Crystal & Space group & System & Theory & Remark & Result \\
\hline
decomposition CH$_{3}$CH$_{2}$CH$_{2}$CH$_{2}$* → CH$_{3}$CH$_{2}$CH$_{2}$CH* + H* over Al-terminated γ-TiAl(110) & - & - & harmonic transition-state theory on r²SCAN+rVV10//rev-vdW-DF2 & the same calculation in rev-vdW-DF2 missed its lab check on barriers; the slab's lower magnetic state isn't used & log10(k$_{f}$/s⁻¹) at 200 °C 6.5; log10(k$_{f}$/s⁻¹) at 300 °C 7.5; log10(k$_{f}$/s⁻¹) at 400 °C 8.3; lg(k$_{rev}$/s⁻¹) at 300 °C, site-normalised, unit coverages 1.4 \\
lone titanium atom on a free-standing one-layer 1T-TiS$_{2}$ membrane with one missing S atom in the top face & - & - & rev-vdW-DF2 on r²SCAN+rVV10 geometries & the same calculation in r2SCAN+rVV10 missed its lab check; a lower state that displaces an atom of the sheet isn't counted & E$_{sheet}$ + E$_{free}$ atom − E$_{sheet}$+atom at the most stable site 5.46 eV; energy at the global minimum site vs. adatom on the pristine sheet 0.47 eV \\
SO$_{2}$Br⁺ (rearranged) + Br + 2e⁻ channel in the electron ionization of gas-phase SO$_{2}$Br$_{2}$ & - & - & B2GP-PLYP-D3(BJ)//ωB97X-D3(BJ) & not checked against measurements & thermodynamic energy threshold E$_{thr}$ at 0 K 11.51 eV \\
a-InGaZnO (In:Ga:Zn = 4:1:1) & - & O atom (neighbours Ga at 1.91 Å (which has 3 O), In at 2.20 Å (6 O), In at 2.22 Å (5 O), In at 2.31 Å (6 O); 2.61 Å from the defect) at an O vacancy holding one H (charge -1; as H on metal; the missing O was bonded to 2 In and 1 Ga; nearest metals In at 1.7 Å, In at 1.8 Å, In at 2.1 Å, In at 3.0 Å and In at 3.6 Å) & LAK ΔSCF on r²SCAN geometries & not checked against measurements; a learned potential made the glass; it may ionize in a larger cell; metals trap two of the electrons, and in HSE06 such forms are almost never as stable as charge +1; without the cell's charged background, about 0.2 eV higher per unit of positive charge & XPS chemical shift ΔE$_{b}$ of the O 1s level relative to its mean in the defect-free film 0.13 eV \\
MoCl$_{5}$ on clean monoclinic WO$_{3}$(001) & - & molecularly adsorbed at 0.92 per nm² & RPBE-D3//r²SCAN+rVV10 & not checked against measurements & E$_{ads}$ (negative for stable adsorption) -0.92 eV \\
polar orthorhombic hafnium(IV) oxide & Pca2$_{1}$ & vacancy on the oxygen sublattice (VO), O sublattice position coordinated by 4 Hf atoms, mean separation 2.18 Å, total spin magnetization 1 μB (charge state -1), 0 μB (charge state -2) & DD-r²SCAN & - & double acceptor level (-1/-2) above E$_{v}$ 6.01 eV; double acceptor level (-1/-2) below E$_{c}$ 0.86 eV \\
F-modified (100) Si (2×1 reconstruction, starting termination of 1 OH + 1 H per dimer, OH on one side of the row only, 3.4 F-for-OH substitutions per nm²) & - & recoil ejection of F from the surface, T = 0 K, cell area A = 1.18 nm², E$_{recoil}$ = 6.816 eV, outward and ⊥ surface, outermost F bound to 1 surface Si, single trajectory & r²SCAN molecular dynamics & - & peak restoring force on F 3.90 eV/Å; upward shift of the fluorine atom where the force is largest 0.53 Å; emission angle with respect to the normal at the moment the fluorine escapes the surface 18 degrees; lateral kinetic energy of the F atom as it clears the surface 0.08 eV; E$_{k}$(slab) when the F gets clear of the surface 0.32 eV; maximum slab-atom displacement d$_{max}$ as the F clears the surface 0.44 Å \\
one nitrogen atom on defect-free free-standing hexagonal bilayer SiO$_{2}$ & - & - & r²SCAN+rVV10 & barely checked against measurements; a lower state that displaces an atom of the sheet isn't counted & E$_{bind}$ at the global-minimum site (free-atom reference, bound states positive) 0.26 eV; energy relative to ½ N2 (at its deepest site) 4.51 eV \\
[Co(C$_{3}$H$_{4}$N$_{2}$)(H$_{2}$O)$_{5}$]³⁺ in aqueous solution & - & octahedral, singlet, ligand bound by 1 ring N, protonated at ring N; ligand, in any protonation state: pyrazole & B3LYP-D4/C-PCM with no outer waters & - & d(O–H) of the most positively charged hydrogen 0.976 Å; ZPE 540.9 kJ mol⁻¹; coordination number of cobalt 6 \\
CoCp(CO) adsorbed on Co(0001) & - & - & rev-vdW-DF2 & - & Bader charge on the adsorbate (net) -0.46 e; work function shift on adsorption at 1 adsorbate per 0.85 nm² -0.77 eV; upper end of the adsorbate's harmonic vibrational spectrum 3153 cm-1 \\
the gas-phase dissociative ionization e⁻ + GaMe2(O2CH) → GaMe(O2CH) + CH3⁺ + 2 e⁻ & - & - & r²SCAN-D4//ωB97X-D3(BJ) & not checked against measurements & thermodynamic energy threshold E$_{thr}$ at 0 K 13.23 eV \\
amorphous Ga-Zn mixed oxide with a molar Ga-to-Zn ratio of 5:1 & - & O atom (bonded to 2 Ga and 2 Zn; to 1 Ga and 2 Zn without the defect; 2.40 Å from the defect) at an O vacancy (charge 0; the missing O was bonded to 3 Ga; nearest metals Ga at 1.4 Å, Ga at 1.5 Å, Ga at 2.1 Å, Ga at 3.2 Å and Ga at 3.3 Å) & HSE06 on r²SCAN geometries & such values missed their lab check; a learned potential made the glass; the sign means little, as η is near 1 & ¹⁷O quadrupolar coupling constant C_Q -2.42 MHz \\
wz-AlN:Mg,Zr with 8.33% Mg and 8.33% Zr as percentages of all cation sites & - & (0001) film, -1% epitaxial strain, one Al$_{40}$Mg$_{4}$Zr$_{4}$N$_{48}$ SQS supercell & r2SCAN & the same calculation in HSE06 missed its lab check & calculated band gap (counting any defect levels) 2.98 eV \\
Si substituting for Al at the 180° domain wall on (10-10) in wurtzite AlN & - & zigzag inversion domain boundary (IDB*), charge state q = +1, one defect per 185 Å² of wall, planar wall motion & HSE06 on r²SCAN+rVV10 geometries & not checked against measurements; uncorrected for its images' field, which can attract the wall & domain-wall step barrier through the defect, easier direction 6.001 eV; activation energy for the domain wall to step through the defect (harder direction) 6.140 eV; overall energy barrier for the domain wall to pass the defect, easier direction 6.044 eV; overall DW propagation barrier across the defect site (harder direction) 6.140 eV \\
non-crystalline InGaZnO$_{4}$ formed by cooling at 3 kelvin per picosecond & - & O atom (bonded to 3 In at 2.06 to 2.14 Å), quenched structure 5, no defects & LAK on r²SCAN geometries & such values missed their lab check; a learned potential made the glass & ¹⁷O quadrupolar coupling constant C_Q 4.23 MHz \\
Ru(CH$_{2}$CHCH$_{2}$)$_{2}$* + O* → Ru(CH$_{2}$CHCH$_{2}$)* + CH$_{2}$CHCH$_{2}$O* on Ru(0001) & - & - & harmonic transition-state theory on r²SCAN+rVV10//rev-vdW-DF2 & the same calculation in rev-vdW-DF2 missed its lab check on barriers; the path may rise further; a lower path, on which other bonds change too, may exist; the barrier may be far too high, as the path may not begin at the reactant's lowest pose; only an estimate, as no saddle converged & log₁₀(k$_{1}$/s⁻¹), forward step, per site with θ = 1 for each adsorbed reactant, T = 200 °C -9.8; log₁₀(k$_{1}$/s⁻¹), forward step, per site with θ = 1 for each adsorbed reactant, T = 300 °C -5.7; log₁₀(k$_{1}$/s⁻¹), forward step, per site with θ = 1 for each adsorbed reactant, T = 400 °C -2.7; lg(k$_{rev}$/s⁻¹) at 300 °C, site-normalised, unit coverages 3.4 \\